First-principles data

Calculations on Sc6Zr3SO2 (C2/m) with mBEEF yield an E_f of -1.27 eV atom⁻¹. Calculations on Al₅Cu₂Ag₂Ni (Cm, monoclinic) with HSE06 hybrid DFT yield an E_f of -0.22 eV atom⁻¹. Calculations on Sn₃S₂SeTe₃ (R3, rhombohedral) with rev-vdW-DF2 yield an E_f of -0.21 eV atom⁻¹. With DFT (PBEsol), we obtain for InNbZr₂ (P4/mmm, tetragonal) an E_f of -0.20 eV atom⁻¹. With WC, we obtain for Ba2SiSSe3 (P21/m) (remark: doubtful: it includes the strain energy of another functional's geometry) an E_f of -1.50 eV atom⁻¹. Calculations on InPt₂La₂ (P4/mbm, tetragonal) with SCAN (remark: doubtful: it includes the strain energy of another functional's geometry) yield an E_f of -1.25 eV atom⁻¹. Calculations on Pt₄La₂MgCa₃ (C222, orthorhombic) with HSE06 hybrid DFT (remark: doubtful: it includes the strain energy of another functional's geometry) yield an E_f of -0.82 eV atom⁻¹. With PBEsol+D3(BJ), we obtain for Mg2SnGeN4 (Pc) (remark: doubtful: it includes the strain energy of another functional's geometry) an E_f of -0.76 eV atom⁻¹. Calculations on PtIrSnO₆ (Cm, monoclinic) with rev-vdW-DF2 yield an E_f of -0.96 eV atom⁻¹. With DFT (PBEsol), we obtain for Mg2AgAlS4 (I-42m) an E_f of -1.10 eV atom⁻¹. With PET-OMat-S (machine-learned potential), we obtain for Ta2Nb6Co (Immm) an E_f of -0.01 eV atom⁻¹. Calculations on Sr4Cu4SOSe2F4 (I4mm) with HSE06 hybrid DFT yield an E_f of -2.19 eV atom⁻¹.